Simulation summary

## amorphous SiO₂ surface bearing 4.1 OH groups per nm², HCOOH adsorbed, 1.45 nm² cell
transition-state theory on optB88-vdW//r²SCAN+rVV10 results
remark: not checked against measurements; one patch of a glass that a learned potential made; the slab has a lower form
activation energy of non-dissociative desorption at 250 °C (Arrhenius): 0.83 eV
common logarithm of k_des in s⁻¹ for the molecularly adsorbed species leaving intact at 150 °C: 7.4
common logarithm of k_des in s⁻¹ for the molecularly adsorbed species leaving intact at 250 °C: 9.3
common logarithm of k_des in s⁻¹ for the molecularly adsorbed species leaving intact at 350 °C: 10.6
common logarithm of k_des in s⁻¹ for the molecularly adsorbed species leaving intact at 450 °C: 11.5

## Ce-substituted Pbca Hf₀.₅Zr₀.₅O₂ (antipolar orthorhombic), Ce/(all cations) = 6.25%, clamped to the polar phase's (001) plane at +2% biaxial strain, in its own lowest orientation, one quasi-random Hf15Zr15Ce2O64 cell
r²SCAN+rVV10 results
cell volume normalised by the number of cation sites: 34.46 Å^3
mean of the two in-plane normal stresses (positive in tension): 7.5 GPa